Computed values

| Compound | Functional | Remark | Minimum Ta–Ta separation [angstrom] |
|---|---|---|---|
| Σ11 (7 7 10)/(1 1 14)[1-10] asymmetric tilt grain boundary in bcc Ta | DFT (r2SCAN) | a lower structure may exist; may depend on the cell's size | 2.54 |